Calculated properties

Compound	System	Theory	Remark	Arrhenius activation energy at 250 °C, relative to the adsorbed state [eV]	log10(k/s⁻¹) from the adsorbed state at 250 °C	log10(k$_{rev}$/s⁻¹) at 250 °C	log10 of the reaction probability at 250 °C
bare (001) face of TiSi$_{2}$ in the C54 structure (Strukturbericht notation)	reaction [C4H9O3P]* + Ru(tmm)(CO)3 → [C4H9O3P]Ru(tmm)(CO)2* + CO (Ru(tmm)(CO)3 = tricarbonyl(trimethylenemethane)ruthenium) at a full inhibitor layer of butylphosphonic acid (bound by BuPO3H2 → PC4H10O3* + H*; 3.8 per nm²), 1.57 nm² surface unit cell, gas-phase pressure of 10 Pa	transition-state theory on rev-vdW-DF2//r²SCAN+rVV10	not checked against measurements; the slab has a lower form; with estimated vibrations	2.18	-9.6	11.0	-22.3